## Rb3KHgSe3 (P31c)
PET-MAD, harmonic (on a structure that the potential relaxed and DFT didn't) results
lowest optical phonon at Γ (negative if imaginary) by a learned potential: -22 cm⁻¹
highest phonon at Γ without the LO shift by a learned potential: 180 cm⁻¹
lowest phonon among the waves that double the cell (negative if imaginary) by a learned potential: -18 cm⁻¹
most imaginary phonon (negative, or 0 if there is none) by a learned potential: -22 cm⁻¹
top of the phonon spectrum by a learned potential: 193 cm⁻¹